{"compound": "adsorbate-free α-Al₂O₃(0001)", "system": "ligand transfer O* + Hacac → O-H* + acac*, which hands acac to a top Al atom (originally bonded to 3 O), 1.37 nm² cell", "method": "r2SCAN+rVV10", "zero-point correction to the adsorption energy before reaction [eV]": 0.03, "change in zero-point energy from the separated reactants to the product [eV]": 0.04}
{"compound": "OH/H-terminated Ge(100)-(2×1), one of each per dimer, with all OH groups on the same side of the dimer row", "system": "reaction O-H* + Ti(OiPr)4 → O-Ti(OiPr)3* + iPrOH (first ligand exchange), 1.28 nm² cell", "method": "r2SCAN+rVV10", "zero-point energy correction to the adsorption energy before reaction [eV]": 0.05, "ZPE correction to the reaction energy, separated reactants → separated products [eV]": 0.05}
{"compound": "hydroxylated β-Ga2O3(010), with 5.8 terminal OH and 5.8 bridging OH per nm²", "system": "etch step HBr(g) → Br (on 1 Ga) + H (on 1 OH) (HBr splitting its H-Br bond, starting over Ga and O), 1.37 nm² cell", "method": "r2SCAN+rVV10", "ZPE correction to the reactant adsorption energy [eV]": 0.04, "zero-point vibrational energy (ZPVE) contribution to the reaction energy from isolated reactants to product [eV]": 0.18}
{"compound": "Si(100)-(2×1) surface with every surface dimer terminated by one H per atom", "system": "etch step (*Si)2(*SiH)GeH + HCl(g) → (*Si)2GeHCl + *SiH2 (HCl breaking the Ge-Si dimer bond; Ge in place of the reacting Si atom), 1.18 nm² cell", "method": "r2SCAN+rVV10", "zero-point correction to the adsorption energy before reaction [eV]": 0.03, "change in zero-point energy from the separated reactants to the product [eV]": 0.06}